First-principles data

Calculations on an antimony-for-phosphorus substitution in Ni₄CaAsP₂ [P4/mmm, tetragonal] (1 of 8 replaced) with r2SCAN+SOC yield a D(E) averaged from about 0.4 eV below to about 0.4 eV above E_F of 0.553 states/eV per atom.
With r²SCAN, we obtain for AlPd₂ [Pnma, orthorhombic] a D(E) averaged from about 0.4 eV below to about 0.4 eV above E_F of 0.353 states/eV per atom.
With r2SCAN+SOC, we obtain for In₅NAs₃Sb [R3m, rhombohedral] a D(E) averaged from about 0.4 eV below to about 0.4 eV above E_F of 0.078 states/eV per atom.
Calculations on Ir₆CrTi [P4/mmm, tetragonal] with TM yield a D(E) averaged from about 0.4 eV below to about 0.4 eV above E_F of 0.754 states/eV per atom, a spin polarization ratio near the Fermi energy of 27.12 % and a largest on-site spin moment of 1.548 Bohr magnetons.
Calculations on Re substituting for Al in Ti3AlC [R-3m] (1 in 7) with r²SCAN yield a D(E) averaged from about 0.4 eV below to about 0.4 eV above E_F of 0.561 states/eV per atom.
Calculations on Hf5ZrB3N2 [P1] with MS-B86bl yield a D(E) averaged from about 0.4 eV below to about 0.4 eV above E_F of 0.369 states/eV per atom.
Calculations on a neutral titanium-on-nickel antisite (8-fold site) in Ni₂TiTe₃ [P2₁/m, monoclinic] (simulation box of 24 atoms) with r2SCAN+rVV10 yield a D(E) averaged from about 0.4 eV below to about 0.4 eV above E_F of 0.578 states/eV per atom.
With GGA-PBEsol, we obtain for a zirconium-for-ytterbium substitution (site 1 of 3) in Au₃Yb₇ [P6₃mc, hexagonal] (1 of 28 replaced) a D(E) averaged from about 0.4 eV below to about 0.4 eV above E_F of 6.037 states/eV per atom.
Calculations on a neutral Fe vacancy in ZrFeGa5 [P4/mmm] (28-atom cell) with r²SCAN yield a D(E) averaged from about 0.4 eV below to about 0.4 eV above E_F of 0.378 states/eV per atom.
With GGA-PBEsol, we obtain for Al₃AgLa₃Ge₂ [P31m, trigonal] a D(E) averaged from about 0.4 eV below to about 0.4 eV above E_F of 0.459 states/eV per atom.
Calculations on a neutral calcium-site vacancy in CuAuCa₂ [P4/mmm, tetragonal] (simulation box of 32 atoms) with BEEF-vdW yield a D(E) averaged from about 0.4 eV below to about 0.4 eV above E_F of 0.636 states/eV per atom.
With HSE, we obtain for Pt4In [C2/c] a D(E) averaged from about 0.4 eV below to about 0.4 eV above E_F of 0.460 states/eV per atom.
Calculations on Pt substituting for Pd (site 1 of 3) in Sr2Pd4InAs3 [C222] (1 in 12) with GGA-PBEsol yield a D(E) averaged from about 0.4 eV below to about 0.4 eV above E_F of 0.528 states/eV per atom.
Calculations on a zinc-for-silver substitution in AgAu₃La₄ [Pm, monoclinic] (1 of 4 replaced) with HSE yield a D(E) averaged from about 0.4 eV below to about 0.4 eV above E_F of 0.699 states/eV per atom.
With r2SCAN+D3(BJ), we obtain for an antimony-for-selenium substitution (site 3 of 4) in VW₃Se₈ [P-6m2, hexagonal] (1 of 24 replaced) a D(E) averaged from about 0.4 eV below to about 0.4 eV above E_F of 0.266 states/eV per atom, a spin polarization ratio near the Fermi energy of -6.93 %, a net magnetic moment of the simulation cell (spin only) of 3.055 Bohr magnetons and a largest on-site spin moment of 1.117 Bohr magnetons.
Calculations on Al₂La₃O₇ [I4/mmm, tetragonal] with HSE yield a D(E) averaged from about 0.4 eV below to about 0.4 eV above E_F of 0.136 states/eV per atom.
With MS1, we obtain for Al substituting for Ni (site 1 of 5) in Fe3Ni5 [R3m] (20% Al) a D(E) averaged from about 0.4 eV below to about 0.4 eV above E_F of 0.747 states/eV per atom, a spin polarization ratio near the Fermi energy of -39.46 %, a net magnetic moment of the simulation cell (spin only) of 9.795 Bohr magnetons and a largest on-site spin moment of 2.615 Bohr magnetons.
Calculations on a calcium-for-palladium substitution (site 2 of 2) in TiAl3-type Pd₃Ta (1 of 27 replaced) with vdW-DF3-opt1 yield a D(E) averaged from about 0.4 eV below to about 0.4 eV above E_F of 0.480 states/eV per atom.
Calculations on Cu₅RuTi₆ [Cmm2, orthorhombic] with r2SCAN+rVV10 yield a D(E) averaged from about 0.4 eV below to about 0.4 eV above E_F of 0.738 states/eV per atom.
With GGA-PBEsol, we obtain for SrNiO3 [Pnma] a D(E) averaged from about 0.4 eV below to about 0.4 eV above E_F of 1.069 states/eV per atom.
Calculations on MoPtNi4 [F-43m] with r2SCAN+rVV10 yield a D(E) averaged from about 0.4 eV below to about 0.4 eV above E_F of 0.945 states/eV per atom.
Calculations on a neutral gold-on-indium antisite (next to 1 Ag and 8 Au) in In₃AgAu₆ [P2₁/m, monoclinic] (simulation box of 40 atoms) with r²SCAN yield a D(E) averaged from about 0.4 eV below to about 0.4 eV above E_F of 0.307 states/eV per atom.
With r2SCAN+rVV10, we obtain for a neutral Fe-on-Al antisite (8-fold site) in Fe2AlSi [Pm-3m] (32-atom cell) a D(E) averaged from about 0.4 eV below to about 0.4 eV above E_F of 0.680 states/eV per atom, a spin polarization ratio near the Fermi energy of -26.00 %, a net magnetic moment of the simulation cell (spin only) of 5.757 Bohr magnetons and a largest on-site spin moment of 2.639 Bohr magnetons.
With GGA-PBEsol, we obtain for Al₃Ni₂Pt [P4/mmm, tetragonal] a D(E) averaged from about 0.4 eV below to about 0.4 eV above E_F of 0.403 states/eV per atom.
With AM05, we obtain for GaCoRuGe [F-43m, cubic] a D(E) averaged from about 0.4 eV below to about 0.4 eV above E_F of 0.490 states/eV per atom.
With r²SCAN, we obtain for In5AlN4As2 [P3m1] a D(E) averaged from about 0.4 eV below to about 0.4 eV above E_F of 0.137 states/eV per atom.
Calculations on a neutral germanium-site vacancy (site 2 of 2) in Co₇PdSi₂Ge₂ [Pm, monoclinic] (simulation box of 24 atoms) with GGA-PBEsol yield a D(E) averaged from about 0.4 eV below to about 0.4 eV above E_F of 1.093 states/eV per atom, a spin polarization ratio near the Fermi energy of -30.92 %, a net magnetic moment of the simulation cell (spin only) of 8.685 Bohr magnetons and a largest on-site spin moment of 0.928 Bohr magnetons.
With DFT-LDA, we obtain for a phosphorus-for-nitrogen substitution (next to 2 Mg and 4 Zr) in Zr₃MgN₄ [I4/mmm, tetragonal] (1 of 20 replaced) a D(E) averaged from about 0.4 eV below to about 0.4 eV above E_F of 0.224 states/eV per atom.
Calculations on Sr₂P [Fd-3m, cubic] with OFR2 yield a D(E) averaged from about 0.4 eV below to about 0.4 eV above E_F of 0.463 states/eV per atom.
Calculations on TaNb2Mo8 [C2/m] with GGA-PBEsol yield a D(E) averaged from about 0.4 eV below to about 0.4 eV above E_F of 0.535 states/eV per atom.
Calculations on a gallium-for-aluminum substitution in AlFeMnMoV [R3m, rhombohedral] (1 of 7 replaced) with rMS-RPBEl yield a D(E) averaged from about 0.4 eV below to about 0.4 eV above E_F of 0.571 states/eV per atom.
Calculations on Li substituting for Pd in SrPd2GeP [I4mm] (1 in 10) with r²SCAN yield a D(E) averaged from about 0.4 eV below to about 0.4 eV above E_F of 0.411 states/eV per atom.